Calculated properties

SiHI₃ adsorbate on Mo₃Si(110), Si-terminated by r2SCAN+rVV10//rev-vdW-DF2 (remark: the same calculation in rev-vdW-DF2 missed its lab check on binding energies) -> adsorption free energy in the harmonic approximation at 200 °C and 10 Pa -0.87 eV, adsorption free energy in the harmonic approximation at 300 °C and 10 Pa -0.60 eV, adsorption free energy in the harmonic approximation at 400 °C and 10 Pa -0.34 eV
Pca2_1 Hf₀.₅Zr₀.₅O₂ (111) slab in vacuum (5 cation layers), polar axis c, Hf and Zr in alternate planes, with 1 × (O²⁻ added on the positive face and O²⁻ taken off on the negative face) per 45 Å² cell by LDA on r2SCAN+rVV10 geometries (remark: not checked against measurements; it may have no barrier to the lower form; only metastable) -> E_vac(P+ face) − E_vac(P− face) 2.67 eV